[DFT (PBEsol)] the 180° domain wall on (100) in polar orthorhombic (Pca21) ZrO2, with the tetragonal pattern reversed and the polar layers in register, strained across the polar axis by 0% along a and +3% along b (remark: not checked against measurements): wall energy = 279.9 mJ/m², barrier for the whole wall to move one step (with oxygen crossing the cation plane) = 17.7 mJ/m², change in polarization across the wall (with oxygen crossing the cation plane) = 135.2 μC/cm²
[r2SCAN+rVV10] 180° polarization domain wall on (314̄0) in wurtzite-structure CuI, an IDB* with a kink every 3½ cells, whose step moves those kinks, at -3% biaxial strain across the polar axis (remark: not checked against measurements; a lower form on the path isn't counted): wall energy = -19.2 mJ/m², barrier for the whole wall to move one step = 48.7 mJ/m², field that removes the barrier for the whole wall to move at 0 K = 48 MV/cm
[r2SCAN+rVV10] 180° polarization domain wall on (112̄0) in wurtzite-structure Al₀.₇₉₂Sc₀.₂₀₈N, the armchair inversion boundary, one random arrangement of 240 sites (remark: not checked against measurements): wall energy = 259 mJ/m², mean barrier for the wall to move one step, held flat = 220 mJ/m²
[r2SCAN meta-GGA] 180° domain wall on (100) in polar orthorhombic (Pca21) HfO₂, with the tetragonal pattern kept and the polar layers in register, at +2% biaxial strain across the polar axis (remark: not checked against measurements): wall energy = 188.6 mJ/m², barrier for the whole wall to move one step (with oxygen staying in its cation tetrahedron) = 126.5 mJ/m², change in polarization across the wall (with oxygen staying in its cation tetrahedron) = 87.5 μC/cm²
[PBEsol on r2SCAN+rVV10 geometries] 180° polarization domain wall on (101̄0) in wurtzite-structure Zn₀.₉₁₇Mg₀.₀₈₃O, the zigzag inversion boundary IDB*, one random arrangement of 216 sites (remark: not checked against measurements): wall energy = 162 mJ/m², mean barrier for the wall to move one step, held flat = 230 mJ/m²
[r2SCAN meta-GGA] 180° polarization domain wall on (314̄0) in wurtzite-structure AlP, an IDB* with a kink every 3½ cells, whose step moves those kinks, at +3% biaxial strain across the polar axis (remark: not checked against measurements): wall energy = 180.4 mJ/m², barrier for the whole wall to move one step = 105.4 mJ/m², change in polarization across the wall = 172.9 μC/cm²
[LDA on r2SCAN+rVV10 geometries] 180° domain wall on (010) in polar orthorhombic (Pca21) Hf₀.₅Zr₀.₅O₂, with the tetragonal pattern reversed and the polar layers in register, which is locally Pbca, cations ordered in planes that alternate along b (remark: not checked against measurements): wall energy = -32.3 mJ/m², barrier for the whole wall to move one step (with oxygen staying in its cation tetrahedron) = 593.6 mJ/m²
[r2SCAN+rVV10] 180° polarization domain wall on (213̄0) in wurtzite-structure SiC, an IDB* with a kink every 2½ cells, whose step moves those kinks (remark: not checked against measurements): wall energy = 540.9 mJ/m², barrier for the whole wall to move one step = 382.8 mJ/m², field that removes the barrier for the whole wall to move at 0 K = 40 MV/cm, change in polarization across the wall = 382.8 μC/cm²
[DFT (PBEsol)] 180° ferroelectric domain wall on (110) in tetragonal KNbO₃, at -2% biaxial strain across the polar axis (remark: not checked against measurements): wall energy = 30 mJ/m², change in polarization across the wall = 107.0 μC/cm²
[LDA on r2SCAN+rVV10 geometries] 180° polarization domain wall on (101̄0) in wurtzite-structure Al₀.₉₂₆Ca₀.₀₃₇Si₀.₀₃₇N, the zigzag inversion boundary IDB*, one random arrangement of 216 sites (remark: not checked against measurements): wall energy = 240 mJ/m², mean barrier for the wall to move one step, held flat = 520 mJ/m²
[LDA on r2SCAN+rVV10 geometries] the 180° domain wall on (010) in polar orthorhombic (Pca21) Hf0.875Ti0.125O2, with the tetragonal pattern kept and the polar layers in register, one random arrangement of 216 sites (remark: not checked against measurements): wall energy = 356 mJ/m², mean barrier for the wall to move one step, held flat (with oxygen staying in its cation tetrahedron) = 84 mJ/m²
[LDA on r2SCAN+rVV10 geometries] the 180° domain wall on (10-10) in wurtzite Al0.667Lu0.333N, the zigzag inversion boundary IDB*, one random arrangement of 216 sites (remark: not checked against measurements): wall energy = 161 mJ/m², mean barrier for the wall to move one step, held flat = 352 mJ/m²
[r2SCAN+rVV10] the 180° domain wall on (21-30) in wurtzite InN, an IDB* with a kink every 2½ cells, whose step moves those kinks, at -4% biaxial strain across the polar axis (remark: not checked against measurements; one structure has almost no gap): wall energy = 321.2 mJ/m², barrier for the whole wall to move one step = 215.8 mJ/m²
[r2SCAN on r2SCAN+rVV10 geometries] 180° domain wall on (010) in polar orthorhombic (Pca21) Hf₀.₅₀₀Zr₀.₅₀₀O₂, with the tetragonal pattern kept and the polar layers in register, one random arrangement of 216 sites (remark: not checked against measurements): wall energy = 344 mJ/m², mean barrier for the wall to move one step, held flat (with oxygen staying in its cation tetrahedron) = 45 mJ/m²
[r2SCAN+rVV10] 180° polarization domain wall on (112̄0) in wurtzite-structure Al₀.₁₆₇Ga₀.₈₃₃N, the armchair inversion boundary, one random arrangement of 240 sites (remark: not checked against measurements): wall energy = 383 mJ/m², mean barrier for the wall to move one step, held flat = 334 mJ/m²
[r2SCAN meta-GGA] the 180° domain wall on (100) in tetragonal BaTiO3, at -1.5% biaxial strain across the polar axis (remark: not checked against measurements): wall energy = 22.5 mJ/m², change in polarization across the wall = 97.2 μC/cm²
[PBEsol on r2SCAN+rVV10 geometries] the 180° domain wall on (21-30) in wurtzite Al0.704Sc0.296N, an IDB* with a kink every 2½ cells, whose step moves those kinks, one random arrangement of 216 sites (remark: not checked against measurements): wall energy = 210 mJ/m²
[r2SCAN+rVV10] the 180° domain wall on (21-30) in wurtzite ZnS, an IDB* with a kink every 2½ cells, whose step moves those kinks, at +4% biaxial strain across the polar axis (remark: not checked against measurements): wall energy = 136.6 mJ/m², barrier for the whole wall to move one step = 69.0 mJ/m², field that removes the barrier for the whole wall to move at 0 K = 18 MV/cm, change in polarization across the wall = 116.5 μC/cm²
[LDA on r2SCAN+rVV10 geometries] the 180° domain wall on (11-20) in wurtzite AlN, the armchair inversion boundary, at +2% biaxial strain across the polar axis (remark: not checked against measurements): wall energy = 276.2 mJ/m², barrier for the whole wall to move one step = 233.3 mJ/m²
[LDA on r2SCAN+rVV10 geometries] the 180° domain wall on (11-20) in wurtzite BeO, the armchair inversion boundary, at +4% biaxial strain across the polar axis (remark: not checked against measurements): wall energy = 233.8 mJ/m², barrier for the whole wall to move one step = 246.4 mJ/m²
[r2SCAN+rVV10] 180° domain wall on (100) in polar orthorhombic (Pca21) Hf₀.₇₅Zr₀.₂₅O₂, with the tetragonal pattern kept and the polar layers in register, cations ordered with one Zr in each 12-atom cell (remark: not checked against measurements; the cell's two walls differ): wall energy = 262.9 mJ/m², barrier for the whole wall to move one step (with oxygen staying in its cation tetrahedron) = 101.9 mJ/m², field that removes the barrier for the whole wall to move at 0 K (with oxygen staying in its cation tetrahedron) = 11 MV/cm
[r2SCAN+rVV10] the 180° domain wall on (11-20) in wurtzite ZnO, the armchair inversion boundary, at -4% biaxial strain across the polar axis (remark: not checked against measurements): wall energy = 276.6 mJ/m², barrier for the whole wall to move one step = 225.6 mJ/m², field that removes the barrier for the whole wall to move at 0 K = 25 MV/cm, change in polarization across the wall = 207.7 μC/cm²
[DFT (PBEsol)] 180° domain wall on (100) in polar orthorhombic (Pca21) Zr₀.₇₅Hf₀.₂₅O₂, with the tetragonal pattern kept and the polar layers in register, cations ordered with one Hf in each 12-atom cell (remark: not checked against measurements): wall energy = 203.2 mJ/m², barrier for the whole wall to move one step (with oxygen staying in its cation tetrahedron) = 100.3 mJ/m², change in polarization across the wall (with oxygen staying in its cation tetrahedron) = 108.9 μC/cm²
[r2SCAN+rVV10] 180° polarization domain wall on (101̄0) in wurtzite-structure Al₀.₉₁₇Yb₀.₀₈₃N, the zigzag inversion boundary IDB*, one random arrangement of 216 sites (remark: not checked against measurements): wall energy = 201 mJ/m², mean barrier for the wall to move one step, held flat = 527 mJ/m²